First-principles data

Compound & System & Theory & Remark & Adsorption energy for molecular (undissociated) adsorption, negative if favorable [eV] \\
\hline
amorphous HfO₂ with 6.7 OH/nm² & tricarbonyl(trimethylenemethane)ruthenium adsorbed on a full inhibitor layer of aniline (bound by aniline + OH* → C6H6N* + H2O; 4.2 per nm²), surface cell area 1.19 nm² & HSE06-D3(BJ)//r2SCAN+rVV10 & not checked against measurements; one patch of a glass that a learned potential made & -0.54 \\
methylated a-SiO₂ (SiOCH model) with 2.8 Si-CH₃ and 1.4 OH per nm² & benzenethiol adsorbed, surface cell area 1.45 nm² & optB88-vdW//r2SCAN+rVV10 & not checked against measurements; one patch of a glass that a learned potential made; the slab may have a lower form & -1.03 \\